bare Pt(111), reaction W(CO)5* → W(CO)4* + CO* (further dissociation; following W(CO)6 → W(CO)5* + CO*; the grafted W is bonded to four Pt of the surface), 1.07 nm² cell
functional: r2SCAN+rVV10
remark: its electronic state is in doubt
Bader charge of the reacting W atom at the transition state: 1.60 e
Bader charge of the reacting C atom at the transition state: 1.01 e